Simulation summary

Compound, Space group, Case, measured, Functional, Remark, Result
CsInO₂, P6₃/mmc, under 4 GPa, -, WC, -, hole effective mass (harmonic mean over directions) 0.885 m_e
InGa₂N₃, Cmc2₁, -, -, DFT (PBEsol), -, hole effective mass (harmonic mean over directions) 0.308 m_e
W₂MoO₉, Cmmm, -, -, DFT (PBE), doubtful, hole effective mass (harmonic mean over directions) 1.857 m_e
PbTiO₃, Amm2, constrained to the PbZrO₃ lattice, -, DFT-LDA, -, hole effective mass (harmonic mean over directions) 0.614 m_e
GaAlPAs, P3m1, biaxially strained by -0.5% in the (0001) plane, -, DFT-LDA, -, hole effective mass (harmonic mean over directions) 0.209 m_e; E(ε) − E(0) 0.658 meV atom⁻¹; direction-averaged in-plane stress σip (positive for tension) -0.960 GPa
zinc-blende CdTe, -, uniaxial strain ∥ [110]: -2.4%, "unstrained CdTe (zincblende, F-43m): hole mass 0.66 m_e", r2SCAN meta-GGA, -, "hole effective mass (harmonic mean over directions) 0.213 m_e; E(ε) − E(0) 2.773 meV atom⁻¹; uniaxial stress (+ tensile, − compressive) -0.990 GPa"
MoS₂, -, "ultrathin sheet, uniaxial strain of +1.5% parallel to the shortest primitive vector", -, DFT (PBEsol), -, hole effective mass (harmonic mean over directions) 2.523 m_e; E(ε) − E(0) 2.647 meV atom⁻¹; uniaxial stress (tension positive) 1.936 N/m
Mg₂ZnO₃, P-3m1, biaxially strained by +3% in the (0001) plane, -, DFT (PBEsol), doubtful, hole effective mass (harmonic mean over directions) 1.614 m_e
SiO₂, P6₄22, "uniaxial strain ∥ [1-100]: +4.5%, transverse dimensions constant", -, DFT (PBE), doubtful, hole effective mass (harmonic mean over directions) 2.720 m_e
Cu2InAlO4, P-3m1, -, -, rev-vdW-DF2+U, doubtful, hole effective mass (harmonic mean over directions) 2.507 m_e
CaCl₂, P4₂/mnm, -, -, DFT (PBEsol), -, hole effective mass (harmonic mean over directions) 2.107 m_e
CuPb₃O₄, Fmm2, -, -, rev-vdW-DF2, -, hole effective mass (harmonic mean over directions) 2.788 m_e; maximum local spin moment 0.406 μ_B
GaNO4, I-4, -, -, DFT (PBEsol), doubtful, hole effective mass (harmonic mean over directions) 2.829 m_e
Bi₃InS₃Se₃, R3m, biaxially strained by +2% in the (001) plane, -, DFT-LDA, doubtful: the gap is so narrow that the bands may be inverted, hole effective mass (harmonic mean over directions) 0.811 m_e
InGa3Al4N8, Cm, +1% uniaxial strain along [001], -, DFT (PBEsol), -, "hole effective mass (harmonic mean over directions) 0.752 m_e; E(ε) − E(0) 0.936 meV atom⁻¹; uniaxial stress (+ tensile, − compressive) 2.749 GPa"
PbZrO₃, Amm2, biaxially strained by -2% in the (001) plane, -, vdW-DF, -, hole effective mass (harmonic mean over directions) 0.625 m_e